calcium platinum copper germanide Ca₂PtCu₃Ge₄ (P-4m2) by r2SCAN -> bulk modulus 92 GPa